Simulation summary

According to r²SCAN, Al2Au8Pd in C2/m, #12 has an average atomic basin volume of palladium from Bader analysis of 15.9 Å³, an average atomic basin volume of gold from Bader analysis of 19.4 Å³ and an average atomic basin volume of aluminum from Bader analysis of 6.4 Å³.
According to r²SCAN+rVV10, CdTl2RbBr5 in I4/mcm, #140 has an average atomic basin volume of rubidium from Bader analysis of 28.3 Å³, an average atomic basin volume of thallium from Bader analysis of 29.8 Å³, an average atomic basin volume of cadmium from Bader analysis of 20.0 Å³ and an average atomic basin volume of bromine from Bader analysis of 36.9 Å³.
According to r²SCAN, AlSr3Ge3 in C2/m, #12 has an average atomic basin volume of strontium from Bader analysis of 21.3 Å³, an average atomic basin volume of aluminum from Bader analysis of 14.7 Å³ and an average atomic basin volume of germanium from Bader analysis of 36.9 Å³.
According to r²SCAN+rVV10, MgRhF6 in C2/m has an average atomic basin volume of magnesium from Bader analysis of 4.6 Å³, an average atomic basin volume of rhodium from Bader analysis of 10.5 Å³ and an average atomic basin volume of fluorine from Bader analysis of 13.5 Å³.